Calculated properties

Boltzmann equation in PET-MAD, on a structure that the potential relaxed and DFT didn't predicts that LaAlB2O6 in R-3 (temperature: 300) has a share of the lattice thermal conductivity that is tunnelling between modes at 300 K by the Boltzmann equation in a learned potential of 17.01 %, a share of the heat-carrying phonons' scattering that is by four-phonon collisions at 300 K by the Boltzmann equation in a learned potential of 9.4 %, a free path beyond which half of the heat is carried at 300 K by the Boltzmann equation in a learned potential of 3.4 nm, a lattice thermal conductivity along a at 300 K by the Boltzmann equation in a learned potential of 3.41 W/(m K), a lattice thermal conductivity along b at 300 K by the Boltzmann equation in a learned potential of 3.41 W/(m K) and a lattice thermal conductivity along c at 300 K by the Boltzmann equation in a learned potential of 2.28 W/(m K).

r2SCAN+rVV10 predicts that rhombohedral thallium niobate in R3m, rhombohedral has a calculated band gap of 1.56 eV.

HSE gives rhombohedral ScYRb2S4 in R-3m, rhombohedral a calculated band gap of 3.03 eV.

PBE0 predicts that monoclinic BaCaSiO3CN2 in Cc, monoclinic has a calculated least direct gap of 5.69 eV, a calculated band gap with spin-orbit coupling of 5.58 eV, a density of 3.39 g/cm³ and an energy above competing phases of 33 meV/atom.

GGA-PBEsol gives tetragonal ordered BeTe0.5Se0.5 in I-42d, tetragonal (compare: mixture) a volume in PBEsol of 19.32 Å³ per atom and a formation energy in PBEsol of -0.553 eV per atom.

r²SCAN predicts that a cubic silicon carbide(211) slab in Pa-3, cubic has a surface energy of 1.86 J/m². Experiment gives SiC (phase not stated) a mean surface energy of 2.8 J/m² (ceramic).

r²SCAN gives a monoclinic ordered TiGe0.25Si0.75(012) slab in P21/m, monoclinic a surface energy of 1.74 J/m².

r2SCAN+rVV10 gives monoclinic CdRb2SiTe4 in C2, monoclinic a density of 4.44 g/cm³, an energy above competing phases of 36 meV/atom and a cohesive energy of 2.93 eV/atom.

r2SCAN+rVV10 gives hexagonal Rh3TbB2 in P6/mmm, hexagonal an energy of formation of -0.79 eV per atom.

r²SCAN predicts that tetragonal ordered Mg0.5Zn0.5Ru in I4/mmm, tetragonal has a bulk modulus of 147 GPa.

r2SCAN+rVV10 gives rhombohedral nickel stannate in R-3, rhombohedral an energy of formation of -1.59 eV per atom.

r²SCAN gives the (201) surface of AcSeS in Pnma (remark: perhaps lowered by a distortion) a surface energy of 0.53 J/m².

Boltzmann equation in r2SCAN, with Ba's mass set to 39 predicts that orthorhombic GaBa2KO4 in Pnma, orthorhombic (temperature: 300, mass of: Ba, mass: 39.0) has a mean lattice thermal conductivity at 300 K by the Boltzmann equation in r2SCAN, with one element's mass changed of 1.69 W/(m K), a lattice thermal conductivity in its best direction at 300 K by the Boltzmann equation in r2SCAN, with one element's mass changed of 1.81 W/(m K), a lattice thermal conductivity in its worst direction at 300 K by the Boltzmann equation in r2SCAN, with one element's mass changed of 1.62 W/(m K), a ratio of the best direction's lattice thermal conductivity to the worst's at 300 K by the Boltzmann equation in r2SCAN, with one element's mass changed of 1.12, a mean lattice thermal conductivity with one isotope of each element at 300 K by the Boltzmann equation in r2SCAN, with one element's mass changed of 1.70 W/(m K) and a mean width of the phonons, as a share of their frequency, at 300 K by the Boltzmann equation in r2SCAN, with one element's mass changed of 4.93 %.

r2SCAN+rVV10 predicts that Cu2ZnGe5P8 in C2 has a net moment of 0.00 μB per atom.

HSE gives tetragonal Ta2AlO6 in P42/mnm, tetragonal a calculated least direct gap of 1.54 eV.

GGA-PBEsol predicts that LiRhCuSb in P4/nmm has a shear modulus of 36 GPa and a Young's modulus of 98 GPa.